{"formula": "dicalcium ruthenate (Ca2RuO4)", "sg": "Pbca, No. 61", "case": "(001) surface, terminated by O over Ca", "xc": "DFT (r2SCAN)", "azimuthally averaged tensile surface stress [N/m]": 0.7}
{"formula": "NdAu2Ge2", "sg": "I4/mmm, No. 139", "case": "(001) surface, terminated by a half layer of Au over Ge", "xc": "DFT (r2SCAN)", "azimuthally averaged tensile surface stress [N/m]": 0.9}
{"formula": "TaMnP", "sg": "Pnma, No. 62", "case": "(001) surface, terminated by Mn over P", "xc": "DFT (r2SCAN)", "azimuthally averaged tensile surface stress [N/m]": 2.0}
{"formula": "Bi10Te3", "sg": "R-3m", "case": "(10-11) surface, ending in Te over Bi and Bi", "xc": "r2SCAN+rVV10", "azimuthally averaged tensile surface stress [N/m]": 0.9}